| Compound | Symmetry | System | Functional | Remark | Formation energy [eV/atom] |
|---|---|---|---|---|---|
| TaNb2C3 | Immm | - | PET-MAD-S 1.6 (machine-learned potential) | - | -0.71 |
| GeSc2Te3S | Imm2 | - | MACE-MPA-0 (machine-learned potential) | - | -0.92 |
| B2AsSb | R3m | - | PBEsol | - | 0.24 |
| ordered AlAs0.5P0.5 | Pmc21 | - | MACE-MPA-0 (machine-learned potential) | - | -0.55 |
| ZrNiSi2 | Pmn21 | - | PBE | doubtful: it includes the strain energy of another functional's geometry | -0.64 |
| CaTi2O4 | Cmcm | - | PBEsol | doubtful: it includes the strain energy of another functional's geometry | -3.09 |
| TaTiO4 | Cmmm | - | PBE | - | -2.85 |
| ordered In0.4Al0.6As | C2 | - | PBE | doubtful: it includes the strain energy of another functional's geometry | -0.38 |
| ZrNb2Mn8Al | P3m1 | - | SevenNet-0 (machine-learned potential) | - | -0.19 |
| PdNiSi2 | Pmn21 | - | PBEsol | - | -0.55 |
| PtPd2Ni3Si3 | Amm2 | - | MACE-MPA-0 (machine-learned potential) | - | -0.63 |
| ordered Ge0.75Si0.25O2 | P2/m | - | rVV10 | doubtful: it includes the strain energy of another functional's geometry | -1.95 |
| LiInTe2 | I4/mcm | - | PBE | doubtful: it includes the strain energy of another functional's geometry | -0.47 |
| ZrTiVN3 | P3m1 | - | r2SCAN | - | -1.62 |
| Pt2Pd2Se4TeS3 | - | sheet | PBE | - | -0.27 |
| Li3Ga2AlO6 | C2/m | - | LDA | - | -2.59 |